## tetragonal Y2Re3Si5 [P4/mnc, no. 128]
r2SCAN results
maximum ρλ over the transport axes: 83.6 ×10⁻¹⁶ Ω m²

## rhombohedral Ti2CSb [R-3m, no. 166]
r2SCAN results
maximum ρλ over the transport axes: 18.5 ×10⁻¹⁶ Ω m²

## tetragonal Ba4Se3Br [I4/mmm, no. 139]
r2SCAN+rVV10 results
maximum ρλ over the transport axes: 47.8 ×10⁻¹⁶ Ω m²

## tetragonal Sc5RhAu4 [P4/mmm, no. 123]
r2SCAN results
maximum ρλ over the transport axes: 13.3 ×10⁻¹⁶ Ω m²

## orthorhombic Sc7Ir2S2 [Imm2, no. 44]
r2SCAN results
maximum ρλ over the transport axes: 112 ×10⁻¹⁶ Ω m²

## orthorhombic Y4GaSi3 [Pmm2, no. 25]
r2SCAN results
maximum ρλ over the transport axes: 78.1 ×10⁻¹⁶ Ω m²
degree of spin polarization of the current: 3 %

## monoclinic AgAu4Zn [C2/m, no. 12]
r2SCAN results
maximum ρλ over the transport axes: 10.1 ×10⁻¹⁶ Ω m²

## orthorhombic Ba2AuSn3 [Fmmm, no. 69]
r2SCAN results
maximum ρλ over the transport axes: 199 ×10⁻¹⁶ Ω m²

## rhombohedral V11W2 [R-3m, no. 166]
r2SCAN results
maximum ρλ over the transport axes: 22.9 ×10⁻¹⁶ Ω m²

## rhombohedral La6CoRh2Pd [R3, no. 146]
r2SCAN results
maximum ρλ over the transport axes: 30.2 ×10⁻¹⁶ Ω m²

## orthorhombic Ca6PdAg2 [Immm, no. 71]
r2SCAN results
maximum ρλ over the transport axes: 32.3 ×10⁻¹⁶ Ω m²

## tetragonal Mg5Si3 [P4/ncc, no. 130]
r2SCAN results
maximum ρλ over the transport axes: 54.5 ×10⁻¹⁶ Ω m²